{"formula": "La2FeAlO6", "sg": "P4/mmm", "case": "pressurized to 10 GPa", "xc": "GGA-PBE", "volume change [%]": -4.645}
{"formula": "rhombohedral tungsten disulfide", "case": "pressurized to 1 GPa", "xc": "PBE+D3(BJ)", "volume change [%]": -1.816}
{"formula": "RhCo", "sg": "R-3m", "case": "pressurized to 4.5 GPa", "xc": "GGA-PBEsol", "volume change [%]": -1.800}
{"formula": "NiPtAsI", "sg": "P3m1", "case": "pressurized to 6 GPa", "xc": "GGA-PBE", "volume change [%]": -6.692}
{"formula": "Hf4ZrN5", "sg": "R-3m", "case": "pressurized to 15 GPa", "xc": "GGA-PBEsol", "volume change [%]": -4.622}
{"formula": "Sn3Si5C4Ge4", "sg": "P3m1", "case": "pressurized to 10 GPa", "xc": "r²SCAN", "volume change [%]": -8.187}
{"formula": "Mo4S7Se", "sg": "P3m1", "case": "pressurized to 4 GPa", "xc": "PBE+D3(BJ)", "volume change [%]": -5.798}
{"formula": "ZrTiN2", "sg": "P4/mmm", "case": "pressurized to 3 GPa", "xc": "GGA-PBEsol", "volume change [%]": -1.057}
{"formula": "CoCuAl2", "sg": "P4/mmm", "case": "at 7.5 GPa", "xc": "GGA-PBEsol", "volume change [%]": -4.247}
{"formula": "CaPbSn2O6", "sg": "P4/mmm", "case": "at 15 GPa", "xc": "GGA-PBEsol", "volume change [%]": -7.405}
{"formula": "Sn2SSe2Te", "sg": "P3m1", "case": "pressurized to 2 GPa", "xc": "PBE+D3(BJ)", "volume change [%]": -4.883}
{"formula": "Sr2SnZrO6", "sg": "P4/mmm", "case": "at 9 GPa", "xc": "GGA-PBEsol", "volume change [%]": -4.842}
{"formula": "t-hafnium oxide", "case": "pressurized to 4 GPa", "xc": "GGA-PBEsol", "volume change [%]": -1.861}
{"formula": "SrAl2HfO6", "sg": "R32", "case": "at 3 GPa", "xc": "GGA-PBEsol", "volume change [%]": -1.552}
{"formula": "Mg3H4Se5", "sg": "P-3m1", "case": "at 4 GPa", "xc": "PBE+D3(BJ)", "volume change [%]": -10.15}
{"formula": "NbW2CN2", "sg": "P3m1", "case": "pressurized to 4 GPa", "xc": "r²SCAN", "volume change [%]": -1.547}
{"formula": "TaVSe5", "sg": "I4mm", "case": "pressurized to 4 GPa", "xc": "GGA-PBEsol", "volume change [%]": -9.171}
{"formula": "HfTa3O8", "sg": "R-3", "case": "pressurized to 4.5 GPa", "xc": "GGA-PBEsol", "volume change [%]": -1.606}
{"formula": "GaAl2", "sg": "I4/mmm", "case": "at 7.5 GPa", "xc": "GGA-PBEsol", "volume change [%]": -8.091}